Simulation summary

When CaNiCN [P4/nmm] is calculated with r2SCAN, the intrinsic resistivity at 300 K is 47 μΩ-cm.
We ran r2SCAN on MoNiPtTa [Pmmm] and found that its intrinsic resistivity at 300 K is 15 μΩ-cm.
When GeNiZr [P4/nmm] is calculated with PBEsol, the intrinsic resistivity at 300 K is 34 μΩ-cm.
When TeY2Zn2 [P-6m2] is calculated with PBEsol, the intrinsic resistivity at 300 K is 56 μΩ-cm.